At the DFT (PBE) level, HgMg5 (space group P2/m, No. 10) shows a formation energy of -0.1 eV/atom.

According to PET-OMAD-S (machine-learned potential), palladium monosilicide (PdSi) (space group F-43m, No. 216) has an energy relative to the Pnma structure of 611.2 meV/atom.

At the r2SCAN meta-GGA level, NiMn2Cs3F9 (space group R-3m, No. 166) shows a net magnetic moment of 0.1 μB/atom.

According to HSE06@PBE, Zr2PbBaO6 (space group Amm2, No. 38) has a calculated band gap of 5.1 eV.

At the PBE+D3 level, ordered In0.25Ga0.75Sb (space group Amm2, No. 38) (under an applied pressure of 4 GPa) shows a volume of 29 Å³/atom.

At the PBE+D3(BJ) level, wurtzite zinc telluride (+3% biaxial (0001) strain at constant perpendicular cell length) shows an energy relative to the unstrained cell of 14.99 meV/atom and a mean in-plane stress, positive in tension of 3.157 GPa.

At the DFT (PBEsol) level, Hf2SnGeO8 (space group Cmmm) (+1% biaxial strain in the (001) plane) shows a volume of 12 Å³/atom.

At the HSE06@PBE level, rock-salt caesium chloride (space group Fm-3m, No. 225) (uniaxial strain ∥ [111]: -1%) shows a calculated band gap of 6.3 eV. In the lab, unstrained CsCl (Pm-3m) shows a band gap of 8.3 eV.

According to r²SCAN+rVV10, AgB (space group P63/mmc, No. 194) has a volume of 13 Å³/atom.

At the DFT (PBE) level, caesium magnesium fluoride (CsMgF3) (space group Pm-3m, No. 221) shows a volume of 15 Å³/atom.

According to DFT (PBE), hafnium(IV) selenide (HfSe2) (space group P21/c, No. 14) (biaxially strained by +2% in the (100) plane) has a lattice constant a of 6.345 Å, a lattice constant b of 6.828 Å, a lattice constant c of 6.830 Å, a density of 7.646 g/cm³, a mean distance to the nearest neighbour of 2.693 Å and a shortest distance from Hf to its first shell of neighbours of 2.646 Å. Experiment gives unstrained HfSe2 (P-3m1) a density of 7.46 g/cm³.

According to DFT (PBE), Pt2GeSi (space group P21/m) has a density of states within about 0.2 eV of the Fermi level of 0.244 states/eV per atom.

According to HSE06@PBE, Al3Ga2InN6 (space group Cm, No. 8) (biaxially strained by +2.4% in the (010) plane) has a calculated band gap of 2.7 eV.

According to GW (G0W0@PBE), InCuCl4 (space group P2/m, No. 10) has a calculated band gap of 1.7 eV.

According to DFT (PBEsol), diindium pentatelluride (In2Te5) (space group I4/m, No. 87) has a lowest optical phonon at the zone centre (negative if imaginary) of 39.38 cm⁻¹.

At the PET-OMAD-S (machine-learned potential) level, WMo3N4 (space group C2/m) (+0.75% biaxial strain in the (001) plane) shows an energy relative to the unstrained cell of 2.424 meV/atom and a mean in-plane stress, positive in tension of 5.156 GPa.